Crystal	Symmetry	Case	Functional	Remark	ΔE$_{sub}$ [eV]
beta′-molybdenum trioxide	-	Te$_\text{Mo}$ center (site 1 of 2), 1 in every 8 substituted	AM05	doubtful: it includes the strain energy of another functional's geometry	4.78
AsNi$_{5}$Te$_{2}$	-	P$_\text{As}$ center in a sheet, 1 in every 4 substituted	HSE06 hybrid DFT	doubtful: it includes the strain energy of another functional's geometry	-0.94
L12 Pd$_{3}$V	-	Be$_\text{Pd}$ center, 1 in every 24 substituted	r2SCAN meta-GGA	doubtful	-0.01
CCo$_{3}$Zn	R$\bar{3}$m, No. 166	Ga$_\text{Zn}$ center, 1 in every 7 substituted	MACE-MPA-0 (machine-learned potential)	-	-0.54
Cs3RbHg2Sn2	Pm	Ba substituting for Rb, 1 in 4	r2SCAN+D3(BJ)-ATM	doubtful	-0.28
AlCdSbSe	R3m, No. 160	Sn$_\text{Sb}$ center, 1 in every 16 substituted	DFT (PBEsol)	-	1.28
trivanadium tetrasulfide	P6$_{3}$/m, No. 176	Bi$_\text{V}$ center, 1 in every 12 substituted	r2SCAN meta-GGA	-	4.74
Mo$_{2}$S$_{8}$TaZr	Pmm2, No. 25	Bi$_\text{Mo}$ center (site 1 of 2), 1 in every 4 substituted	rVV10	-	3.51